First-principles data

Within PET-OMat-S (machine-learned potential), In2AlP2As (P-3m1, no. 164) (remark: without LO-TO splitting) is found to have a highest optical phonon frequency at Γ of 243 cm-1.
Y3ZnAlIn (I4/mmm) was studied in PBEsol, where its computed Eg equals 0.00 eV.
Within LDA, NiCuS2 (P-4m2, no. 115) is found to have an average volume per atom of 15.5 Å³ per atom.
Within r²SCAN, KAsF6 (potassium hexafluoroarsenate) (R-3, no. 148) (-1.5% uniaxial deformation along [0001]) is found to have an average lateral strain of 0.229 %.
Within r²SCAN, Ti3NiPd2Ge3 (Amm2, no. 38) is found to have a maximum distance from Pd to its first-shell neighbors of 3.034 Å.
epsilon-indium sulfide (+1.5% shear deformation between [0001] and [1-100]) was studied in evGW0@r²SCAN, where its computed Eg equals 1.49 eV. Measurements on unstrained In2S3 (I41/amd) find a band gap of 2.1 eV.
β-cristobalite SiO2 (I-42d) (+4.5% biaxial strain in the (110) plane, other dimensions held) was studied in non-SCC DFTB (tight binding), where its softest optical mode frequency at q = 0 (negative if unstable) equals 105.3 cm-1.
Within HSE06, Cd3Zn3S4Te2 (P3m1) is found to have an enthalpy of formation of -0.74 eV atom⁻¹.
Within r²SCAN+rVV10, CsPbInCl6 (P312, no. 149) (-1.6% uniaxial deformation along [11-20]) is found to have a computed Eg of 3.85 eV.
FrCsAgScCl6 (F-43m, no. 216) was studied in PBEsol+SOC, where its softest optical mode frequency at q = 0 (negative if unstable) equals 43.49 cm-1.
Within PBEsol, Ga2AlAsSb2 (I-4m2, no. 119) is found to have a softest optical mode frequency at q = 0 (negative if unstable) of 53.22 cm-1.
Si2CSn (Fmm2) (+3.6% biaxial strain in the (001) plane) was studied in optB88-vdW, where its average volume per atom equals 20.5 Å³ per atom.
Within SevenNet-0+D3(BJ) (machine-learned potential), Ca2InSbO6 (C2/m, no. 12) is found to have a softest optical mode frequency at q = 0 (negative if unstable) of 48.08 cm-1.
Within PBEsol, VN (vanadium nitride) (I4/mmm, no. 139) (in the FeN lattice) is found to have a mean distance to the closest neighbouring atom of 2.003 Å and an average of the 6 shortest interatomic distances from the V site of 2.006 Å.
KRb2Sc3Te6 (Cm) was studied in PET-OMat-S (machine-learned potential), where its bulk modulus equals 29 GPa.
Within HSE06, Mo6GaSi (Pm-3, no. 200) is found to have a softest optical mode frequency at q = 0 (negative if unstable) of 156.6 cm-1.